{"compound": "Zn3Cd3S4Te2", "space_group": "P3m1", "method": "B3PW91", "calculated bandgap [eV]": 1.7}
{"compound": "Y2SiS", "space_group": "I41/amd", "method": "DFT (r2SCAN)", "remark": "doubtful", "electrical resistivity at 300 K [uOhm cm]": 33}